{"compound": "Al3 Ru2", "space_group": "I4/mmm, no. 139", "method": "LDA", "remark": "doubtful: it includes the strain energy of another functional's geometry", "E_form [eV per atom]": -0.68}
{"compound": "Ge1 Si1 Zr4", "space_group": "P4/nbm, no. 125", "system": "1 + 1 superlattice", "method": "r²SCAN", "E_form [eV per atom]": -0.83}